Calculated properties

According to PET-OMAD-S (machine-learned potential), GaAlP2 in R3m has a Voigt–Reuss–Hill shear modulus of 43.64 GPa, a modulus of elasticity (Hill average) of 110.9 GPa, an elastic constant C11 of 147.7 GPa, an elastic constant C12 of 51.48 GPa, an elastic constant C13 of 42.41 GPa and an elastic constant C33 of 156.8 GPa. According to GFN1-xTB (tight binding), triclinic HfGeSi4N8 in No. 1 has a Voigt–Reuss–Hill shear modulus of 54.13 GPa, a modulus of elasticity (Hill average) of 147.1 GPa, a highest phonon frequency at q = 0 for the cell used in the calculation of 891.0 cm-1, a VRH Poisson's ratio of 0.359, a longitudinal wave speed c_L in a polycrystal of 7.009 km/s and a transverse sound velocity v_t of the polycrystalline aggregate of 3.290 km/s. According to MACE-MPA-0 (machine-learned potential), tetragonal CoCuAl2 in No. 123 has a Voigt–Reuss–Hill shear modulus of 70.94 GPa, a modulus of elasticity (Hill average) of 184.9 GPa, an elastic constant C11 of 219.6 GPa, an elastic constant C12 of 124.4 GPa, an elastic constant C13 of 131.0 GPa and an elastic constant C33 of 199.1 GPa. According to PET-OMat-S (machine-learned potential), IrPtGeSi in P21/m has a Voigt–Reuss–Hill shear modulus of 80.38 GPa and a modulus of elasticity (Hill average) of 209.4 GPa. At the EAM (force field) level, monoclinic PdNi2 in No. 15 shows a Voigt–Reuss–Hill shear modulus of 49.49 GPa, a modulus of elasticity (Hill average) of 133.6 GPa, a VRH Poisson's ratio of 0.349, a longitudinal wave speed c_L in a polycrystal of 4.630 km/s, a transverse sound velocity v_t of the polycrystalline aggregate of 2.227 km/s and a θ_D from elastic constants of 321.9 K. According to PET-MAD-S 1.6 (machine-learned potential), monoclinic In3Al2P3As2 in No. 8 has a Voigt–Reuss–Hill shear modulus of 33.99 GPa, a modulus of elasticity (Hill average) of 86.99 GPa, a highest phonon frequency at q = 0 for the cell used in the calculation of 412.5 cm-1, a VRH Poisson's ratio of 0.280, an estimated Vickers hardness (empirical correlation) of 5.132 GPa and a longitudinal wave speed c_L in a polycrystal of 5.056 km/s. At the PBE+D3(BJ) level, rhombohedral BiSbTe2Se in No. 160 shows a Voigt–Reuss–Hill shear modulus of 24.85 GPa, a modulus of elasticity (Hill average) of 61.80 GPa, an elastic constant C11 of 81.91 GPa, an elastic constant C12 of 21.28 GPa, an elastic constant C13 of 27.78 GPa and an elastic constant C33 of 50.54 GPa. According to PET-OMat-S (machine-learned potential), orthorhombic CdHgZnTe3 in No. 44 has a Voigt–Reuss–Hill shear modulus of 15.62 GPa, a modulus of elasticity (Hill average) of 40.96 GPa, a VRH Poisson's ratio of 0.311, a longitudinal wave speed c_L in a polycrystal of 3.039 km/s, a transverse sound velocity v_t of the polycrystalline aggregate of 1.591 km/s and a θ_D from elastic constants of 163.3 K. According to PET-OMAD-S (machine-learned potential), monoclinic Cd2HgZn2Se4S in No. 8 has a Voigt–Reuss–Hill shear modulus of 19.56 GPa, a modulus of elasticity (Hill average) of 52.65 GPa, a highest phonon frequency at q = 0 for the cell used in the calculation of 288.8 cm-1 and an alloy formation enthalpy from the Cm parent compounds Cd2HgZn2S5 and Cd2HgZn2Se5 of 1.385 meV/atom. At the r2SCAN meta-GGA level, tetragonal ordered Si0.75Ge0.25 in No. 115 shows a Voigt–Reuss–Hill shear modulus of 66.15 GPa, a modulus of elasticity (Hill average) of 159.7 GPa, an alloy formation energy referenced to the Fd-3m phases of silicon and germanium of 7.832 meV/atom, a VRH Poisson's ratio of 0.207, a longitudinal wave speed c_L in a polycrystal of 7.546 km/s and a transverse sound velocity v_t of the polycrystalline aggregate of 4.588 km/s. According to MACE-MPA-0 (machine-learned potential), tetragonal Pb2HfZrO6 in No. 123 has a Voigt–Reuss–Hill shear modulus of 79.91 GPa, a modulus of elasticity (Hill average) of 206.6 GPa, an elastic constant C11 of 267.6 GPa, an elastic constant C12 of 134.9 GPa, an elastic constant C13 of 95.48 GPa and an elastic constant C33 of 307.3 GPa. At the PET-OMat-S (machine-learned potential) level, rhombohedral CoNiGe2Si2 in No. 160 shows a Voigt–Reuss–Hill shear modulus of 36.23 GPa, a modulus of elasticity (Hill average) of 99.89 GPa, an elastic constant C11 of 184.7 GPa, an elastic constant C12 of 111.8 GPa, an elastic constant C13 of 114.2 GPa and an elastic constant C33 of 186.0 GPa. According to MACE-MPA-0 (machine-learned potential), orthorhombic HfV2TiO8 in No. 47 has a Voigt–Reuss–Hill shear modulus of 84.83 GPa, a modulus of elasticity (Hill average) of 223.8 GPa and a highest phonon frequency at q = 0 for the cell used in the calculation of 777.7 cm-1. According to PET-MAD-S 1.6 (machine-learned potential), monoclinic Pd3PtGe2Si2 in No. 6 has a Voigt–Reuss–Hill shear modulus of 60.65 GPa, a modulus of elasticity (Hill average) of 159.1 GPa, a highest phonon frequency at q = 0 for the cell used in the calculation of 338.6 cm-1 and an alloy formation enthalpy from the Pmc21 parent compounds Pt2GeSi and Pd2GeSi of -15.74 meV/atom. At the MACE-MPA-0 (machine-learned potential) level, monoclinic Fe6Ni2AsP3 in No. 6 shows a Voigt–Reuss–Hill shear modulus of 57.58 GPa, a modulus of elasticity (Hill average) of 151.9 GPa, a highest phonon frequency at q = 0 for the cell used in the calculation of 373.5 cm-1, an alloy formation enthalpy from the Pmn21 parent compounds Fe3NiP2 and Fe3NiAs2 of 15.00 meV/atom, a VRH Poisson's ratio of 0.319 and a longitudinal wave speed c_L in a polycrystal of 5.334 km/s. At the SevenNet-l3i5 (machine-learned potential) level, rhombohedral SrCa3Al6O13 in No. 160 shows a Voigt–Reuss–Hill shear modulus of 32.54 GPa, a modulus of elasticity (Hill average) of 86.85 GPa, a highest phonon frequency at q = 0 for the cell used in the calculation of 840.0 cm-1 and an alloy formation enthalpy from the I-43m parent compounds Ca4Al6O13 and Sr4Al6O13 of 3.059 meV/atom.